Simulation summary

Task: estimate the r²SCAN result for LaZnAl intermetallic in P4/nmm, tetragonal.
Answer: formation energy from the elements -0.42 eV/atom

Task: estimate the BEEF-vdW result for NbWTiC3 (niobium tungsten titanium carbide) in Cm, monoclinic (remark: doubtful: it includes the strain energy of another functional's geometry).
Answer: formation energy from the elements -0.16 eV/atom

Task: estimate the HISS result for TiSn3S3Se5 in P3m1, trigonal (+0.8% uniaxial strain along [1-100]) (remark: doubtful: the cells may differ in a second way, such as a distortion that only some of them made, so their differences needn't come from the stated change).
Answer: calculated band gap 1.23 eV

Task: estimate the HSE12s result for CdPb2As2 in R-3m (on the lattice of CdSn2As2).
Answer: density of electronic states g(E) within roughly 0.2 eV on either side of the Fermi level 0.239 states/eV per atom